DFT results

## a-InGaZnO4 at a low density of 5.53 g/cm³, O atom (bonded to 3 In and 1 Ga; 2.96 Å from the defect) at interstitial H (charge +1; as a hydroxyl; nearest metals Ga at 2.3 Å, Ga at 2.3 Å, Zn at 2.5 Å, In at 2.9 Å and In at 3.0 Å)
r2SCAN results
remark: not checked against measurements; a learned potential made the glass; includes a lasting rearrangement of the glass; without the cell's charged background, about 0.2 eV higher per unit of positive charge; with the core hole its sign may differ
initial-state O 1s core-level binding energy shift relative to the O average in the defect-free film: 0.05 eV
initial-state chemical shift of the O 1s XPS binding energy from the same atom's defect-free value: -0.19 eV